Simulation summary

When CdIn2SiN4 (space group I-42m) is calculated with r2SCAN, the ion-clamped dielectric constant (r²SCAN) is 6.35.